Simulation summary

Q: What does HSE06 give for chlorine interstitial defect in amorphous In-Ga-Zn oxide of metal composition In:Ga:Zn = 5:1:3 (Fermi level at the conduction band minimum, against ½Cl2) (remark: a learned potential made the glass; not checked against measurements)?
A: The site-to-site standard deviation of the formation energy in charge state -1 is 0.60 eV.

Q: What does HISS give for interstitial oxygen in low-density amorphous InGaZnO₄ (5.53 g/cm³) (Fermi level at the conduction band minimum, against ½O2) (remark: a learned potential made the glass; not checked against measurements, and a related check on crystals missed)?
A: The site-to-site standard deviation of the formation energy in charge state -2 is 0.43 eV.

Q: What does HSE06 give for interstitial hydrogen in amorphous indium antimony oxide (In:Sb = 5:1) (Fermi level at the conduction band minimum, against ½H2) (remark: a learned potential made the glass; not checked against measurements; some of its traps are shallow in r2SCAN, and may ionise in a larger cell)?
A: The site-to-site standard deviation of the formation energy in charge state -1 is 0.38 eV.

Q: What does DD-PBE0 give for interstitial fluorine in amorphous gallium zinc oxide (Ga:Zn = 1:2) (Fermi level at the conduction band minimum, against ½F2) (remark: a learned potential made the glass; not checked against measurements)?
A: The site-to-site standard deviation of the formation energy in charge state -1 is 0.27 eV.

Task: estimate the HSE06 (relaxed in HSE06) result for interstitial O in amorphous Ga-Zn oxide (Ga:Zn = 5:1) (Fermi level at the conduction band minimum, against ½O2) (remark: a learned potential made the glass; not checked against measurements, and a related check on crystals missed).
Answer: site-to-site standard deviation of the formation energy in charge state 0 0.24 eV, site-to-site standard deviation of the formation energy in charge state -1 0.32 eV and site-to-site standard deviation of the formation energy in charge state -2 0.38 eV

Q: What does HISS give for interstitial H in amorphous In-Y oxide (In:Y = 5:1) (Fermi level at the conduction band minimum, against ½H2) (remark: a learned potential made the glass; not checked against measurements; some of its traps are shallow in r2SCAN, and may ionise in a larger cell)?
A: The site-to-site standard deviation of the formation energy in charge state -1 is 0.39 eV.

Task: estimate the HSE06 (relaxed in HSE06) result for F-doped amorphous In-Zn-O (one F_O, In:Zn = 1:2) (Fermi level at the conduction band minimum, against ½F2 and ½O2) (remark: a learned potential made the glass; not checked against measurements; some sites trap no further electrons).
Answer: site-to-site standard deviation of the formation energy in charge state +1 0.33 eV